First-principles data

We ran HSE06 on a defect pair of Sb at a substitutional site and Zn at a substitutional site in diamond cubic silicon (charge 0, spin 1/2, about Cs symmetry, nucleus: Si with 3 Si at 2.33 to 2.36 Å and 1 Zn at 2.40 Å, with the most spin, mean of 2 alike) (remark: probably depends on the cell's size; the isotropic part lacks core polarization) and found that its ²⁹Si a_iso is -58.9 MHz and its axial spin-dipolar term b of the ²⁹Si A-tensor (A∥ = a_iso + 2b) is -22.9 MHz.